DFT results

Neutral antisite Se on the Te sublattice (Se(Te)) (site 6 of 8) in Bi5SbSeTe8 in P1 (30-atom cell) was studied in PBE+D3(BJ), where its mean outward shift of the defect site's first shell of neighbours equals -0.049 Å and its largest shift of a host atom equals 0.059 Å.
A neutral Si-site vacancy (V(Si)) in GeSiS2Se2 in C2 (30-atom cell) was studied in LDA, where its mean outward shift of the defect site's first shell of neighbours equals -0.474 Å and its largest shift of a host atom equals 1.968 Å.